DFT results

* Li3RhH6 (C2/m): PBEsol+SOC computed direct gap Eg,dir 3.495 eV
* Mg2SeS (Pmc21): evGW0@r2SCAN computed direct gap Eg,dir 5.013 eV, median of the energy distribution of optical transitions 8.638 eV
* Cs3Na2Cl3IBr (I-4m2), on the lattice of Cs3Ag2Cl3IBr: B1WC computed direct gap Eg,dir 4.690 eV
* CdZnO2 (Pmmm), under an applied pressure of 8 GPa: HSE06+D3 computed direct gap Eg,dir 1.697 eV